Simulation summary

crystal, symmetry, case, theory, result
Ge4SeS3, "P-1, triclinic", "As on the Ge site (AsGe), at the 2i position of the ordered alloy, a site surrounded by 2 S and 1 Se atoms at 2.47 Å on average", r²SCAN+rVV10, "distance from the As atom to its nearest neighbour, S (charge -1) 2.34 Å; displacement of the As atom from the lattice site (charge -1) 0.82 Å"
stibnite Sb2S3, Pnma, interstitial As, DD-RSH-CAM, "distance from the As atom to its nearest neighbour, S (charge +5) 2.16 Å; distance from the As atom to its nearest neighbour, S (charge +3) 2.19 Å; distance from the As atom to its nearest neighbour, S (charge +1) 2.22 Å; distance from the As atom to its nearest neighbour, S (charge -1) 2.18 Å; distance from the As atom to its nearest neighbour, S (charge -3) 2.25 Å"